First-principles data

DFT-PBE gives ordered GaAl0.5In0.5O3 (space group R3) a formation energy referenced to the R-3 phases of GaAlO3 and GaInO3 of 29.34 meV/atom.